* Na$_4$Cu$_6$Cd$_2$As$_4$S$_{13}$ (space group I$\bar{4}$2m), (312) surface plane: r2SCAN (remark: may be polar) E$_{surf}$ 0.4 J m⁻²
* Mg$_2$S$_2$Cl$_3$ (space group P$\bar{1}$): derived from HSE06, and from the study of self-trapping (r²SCAN+rVV10, with the carrier's self-interaction removed), with any spin-orbit correction calculated energy gap, corrected for any spin-orbit coupling, minus the depth of the self-trapped hole (STH) state measured from the VBM 1.60 eV
* NiCuZnSn (space group F$\bar{4}$3m): r2SCAN net magnetization 0.0 μB/atom
* TlBO2 (space group P41): HSE06 calculated band gap E$_g$ 3.6 eV
* Fe$_2$IrAl$_2$ (space group I4/mmm), (110) surface plane: r2SCAN E$_{surf}$ 2.0 J m⁻²
* CuZr$_2$O$_5$ (space group P$\bar{1}$): r²SCAN+U+rVV10 modulus of elasticity in shear 57 GPa, tensile modulus 152 GPa
* LiCa3AlAs2S2 (space group P21/c), neutral S vacancy: r²SCAN+rVV10 change in total cell magnetization due to one vacancy 0.00 μ_B
* Fe$_{13}$O$_{20}$ (space group P2$_1$/c): r2SCAN highest magnetic moment on any atom 3.70 μ_B, magnetic polarization J 0.00 T, lowest energy among non-FM spin configurations, referenced to FM -364 meV per magnetic atom
* KCu$_3$O$_4$ (space group P4/mmm), (001) surface plane: r2SCAN IP 3.5 eV
* Cs$_2$Au (space group P6$_3$/mmc), (11$\bar{2}$3) surface plane: r²SCAN+rVV10 (remark: perhaps lowered by a distortion) E$_{surf}$ 0.1 J m⁻²
* shandite Co$_3$InSnS$_2$: r2SCAN modulus of elasticity in shear 72 GPa, tensile modulus 178 GPa
* LiAlSi2As4 (space group P-42c): HSE06 calculated minimum direct band gap 1.29 eV, calculated band gap with SOC 1.02 eV